- NCl (P1̄): rev-vdW-DF2 volume per atom 24 Å3/atom